Simulation summary

[r²SCAN+SOC] Ba₈SbP₃ [Amm2] (remark: doubtful: the cell and its end members may not have kept one structure): energy of mixing from Ba2Sb and Ba2P in the I4/mmm structure = 17.03 meV/atom